With MACE-MPA-0 (machine-learned potential), we obtain for cubic platinum dibismuthide (001) (13.4 Å thick film) a surface energy of 0.4 J/m2. With GGA-PBEsol, we obtain for a neutral S monovacancy in CuAlSSe (#8) (-2.25% biaxial epitaxial strain on (11-20) (ordered-phase indexing), 36-atom simulation cell) a calculated widest gap near the Fermi level of 0.678 eV and a calculated gap between filled and empty levels of 0.678 eV. Calculations on a two-dimensional crystal of BN (boron nitride) with revPBE+D3(BJ) yield an ionization energy of 5.7 eV. Calculations on monoclinic gallium(III) oxide (100) (17.9 Å thick film) with HSE06@PBE yield an ionization energy of 8.4 eV. Calculations on a neutral Mo monovacancy in TaMoS2Se2 (#156) (24-atom supercell, elemental reference states) with SevenNet-l3i5 (machine-learned potential) (remark: doubtful: it includes the strain energy of another functional's geometry) yield a defect formation energy of 4.2 eV. With GGA-PBE, we obtain for TiW (001) (#11) (5.1 Å thick film) a density of states within about 0.2 eV of the Fermi level of 1.928 states/eV per atom. With GGA-PBEsol, we obtain for dhcp cobalt (0001) (#194) (9.9 Å thick film) a mean distance to the nearest neighbour of 2.400 Å, a distance between the film's outermost nuclei of 7.850 Å and a shortest distance between two atoms of 2.388 Å. Calculations on a two-dimensional crystal of rhombohedral molybdenum disulphide (1 monolayer) with LDA yield a mean electron mass of 0.46 m_e. With PET-OMat-S (machine-learned potential), we obtain for SrPtZnGa (#160) a shear modulus (Hill average) of 21.41 GPa, a Young's modulus (Hill average) of 57.47 GPa, an elastic constant C11 of 119.0 GPa, an elastic constant C12 of 73.24 GPa, an elastic constant C13 of 29.33 GPa and an elastic constant C33 of 76.69 GPa. Calculations on a (111) slab of Au (gold) (t ≈ 7 Å, outermost Au atoms replaced with Pd) with GGA-PBE yield a work function of 5.2 eV. Calculations on LiCuO (#67) with GGA-PBEsol yield a calculated widest gap near the Fermi level of 1.183 eV and a calculated gap between filled and empty levels of 1.183 eV. With LDA, we obtain for a two-dimensional crystal of ZrPt2Se2S4 an ionization energy of 6.1 eV.